| Compound | Case | Method | Remark | Result |
|---|---|---|---|---|
| H3O⁺-mediated Si–O bond hydrolysis in Si(OSiH3)F2–OSiH3 (SiO2 cluster model) in aqueous solution | 4 further explicit waters, etchant at 1 mol/L, associative path | r2SCAN-D4/SMD//B3LYP-D4 | this method missed its lab check; probably too high, as the hydronium must stay beside the bond | Gibbs energy barrier at 25 °C (largest rise from the reactants or any minimum reached first) 62.3 kJ/mol; log10 of the Eyring rate per bond in s⁻¹ (25 °C, 1 mol/L of etchant) 1.9 |
| amorphous InGaZnO4 | In atom (with a share of the trapped electrons; neighbours O at 2.13, 2.20, 2.24, 2.25 and 2.36 Å; nearest metal Ga at 2.97 Å; 2.1 Å from the defect) at an O vacancy with one H 2.4 Å away (charge -1; as H on metal; the missing O was bonded to 3 In and 1 Ga; the metals nearest to the vacant site are Ga at 1.4 Å, In at 1.9 Å, In at 2.1 Å, In at 2.5 Å and Ga at 3.4 Å) | r2SCAN meta-GGA | not checked against measurements; a learned potential made the glass; it may ionize in a larger cell; metals trap two of the electrons, and in HSE06 such forms are almost never as stable as charge +1; without the cell's charged background, about 0.2 eV higher per unit of positive charge; with the core hole its sign may differ | initial-state In 1s binding-energy shift (relative to its element's mean in the defect-free film) 0.08 eV; initial-state In 1s binding-energy shift (relative to the same atom without the defect) 0.31 eV |
| interstitial H near the interface of Al2O3 on 4H-SiC(0001) | 2.5 Å into the 4H-SiC from interface 2, the C face, (000-1), of 4H-SiC against Al2O3, bonded to 1 C + 1 Si at charge +1, bonded to 1 C at charge -1 | HSE06 hybrid DFT | one site in one model; this method missed its lab check | isotropic Si-29 hyperfine coupling of the atom with the most spin (charge state 0) -283.9 MHz |
| a-InGaZnO (In:Ga:Zn = 2:3:1) | In atom (bonded to 6 O at 2.09 to 2.30 Å), defect-free, quenched sample 5 | r2SCAN meta-GGA | such values missed their lab check, which had only other elements; a learned potential made the glass; the sign means little, as η is near 1 | quadrupole coupling C_Q of ¹¹⁵In -109 MHz; field-gradient asymmetry η 0.98 |
| the gas-phase abstraction Al(CH3)3 + O → Al(CH2)(CH3)2 + OH | - | transition-state theory with Eckart tunneling on PW6B95-D3(BJ)//ωB97X-D3(BJ) | in ωB97M-V at 300 °C it's limited by collisions, so only an upper bound; overstated, as the saddle lies below the reactants; the pair may be trapped as a complex | log10 of the rate constant in cm³ molecule⁻¹ s⁻¹ (100 °C, high-pressure limit) -9.2; log10 of the rate constant in cm³ molecule⁻¹ s⁻¹ (200 °C, high-pressure limit) -9.2; log10 of the rate constant in cm³ molecule⁻¹ s⁻¹ (300 °C, high-pressure limit) -9.1; log10 of the rate constant in cm³ molecule⁻¹ s⁻¹ (400 °C, high-pressure limit) -9.1 |
| pristine Al(111) surface | reaction TiCl3* → TiCl2* + Cl* (further dissociation; following TiCl4 → TiCl3* + Cl*; the grafted Ti is bonded to three Al of the surface), 1.10 nm² cell | r2SCAN+rVV10 | not checked against measurements | reaction energy 0.47 eV |
| chlorine substituting for oxygen in amorphous gallium zinc oxide with Ga:Zn = 2:1 | at an O site originally bonded to Ga at 1.85 Å, Ga at 2.03 Å, Zn at 2.12 Å, Zn at 2.15 Å | DD-PBE0 | a learned potential made the glass; not checked against measurements; one site in one model | Fermi level, counted upwards from the conduction band minimum, at which the ion takes two electrons and parts into a neutral O vacancy and a distant ion (charge +1) -0.18 eV |
| amorphous SiO2 with 4.1 OH per nm² | band of the Si-C stretch of C bonded to two C and Si (mixed with the C-C stretch of CH bonded to two C; bend of CH bonded to two C; one mode per cell) at the reacting site after the step O-H* + SiPh(OMe)3 → O-SiPh(OMe)2* + MeOH, 1.5 nm² cell | DFT (PBEsol) | not checked against measurements; one small patch, and a learned potential made the glass; the product may have lower forms; rough, from few k-points | infrared intensity (per cell, summed over both in-plane directions) 170 km/mol |
| oxygen vacancy (V_O) close to the interface between amorphous La2O3 and amorphous SiO2 | 1.6 Å into the amorphous SiO2 from interface 1, at a site bonded to 2 Si | HSE06 hybrid DFT | one site in one model; the defect moves or rebonds away from this site; not converged with the cell's size; this method missed its lab check; includes rebonding | mass-weighted displacement ΔQ between the charge states (+2/0) 28.4 amu^½ Å |
| SiH3CH3* → SiH2CH3* + H* on Ni/Si-terminated NiSi(111) with 2.6 preadsorbed PF3 per nm² | 1.16 nm² cell | r2SCAN+rVV10//rev-vdW-DF2 | the same calculation in rev-vdW-DF2 missed its lab check on clean surfaces' barriers | activation barrier from the adsorbed reactant 0.33 eV; energy of the transition state relative to the gas-phase reactant -0.10 eV; energy of the transition state less that on the clean surface, both relative to the gas 0.20 eV |
| bare (10-10) face of beta-Si3N4 | C atom (in C3H9Si; bonded to 3 H and Si; C-Si 1.88 Å) of reacted SiMe3Cl (split into C3H9Si (on N) and Cl (on Si)), coverage 0.76 per nm² | PBEsol ΔSCF on r2SCAN+rVV10 geometries | its lab check passed, but had no case like this; other products may be lower | core-level C 1s binding energy (from the vacuum level of the adsorbate-free surface, calibrated to one measured line) 289.58 eV |
| a-InGaZnO (In:Ga:Zn = 4:1:1) | In atom (bonded to 6 O at 2.13 to 2.24 Å), defect-free, quenched sample 6 | r2SCAN meta-GGA | such values missed their lab check, which had only other elements; a learned potential made the glass | quadrupole coupling C_Q of ¹¹⁵In 168 MHz; field-gradient asymmetry η 0.42 |